When C15 ZrV$_{2}$ (space group Fd$\bar{3}$m) is calculated with rSCAN (remark: doubtful), the electronic DOS in a window of about ±0.4 eV centered on the Fermi energy is 1.791 states/eV per atom.
When a (010)-oriented surface of digold trioxide (Au$_{2}$O$_{3}$) (space group Fdd2) (6.4 Å thick film) is calculated with DFT-PBE, the VBM depth below vacuum is 6.6 eV.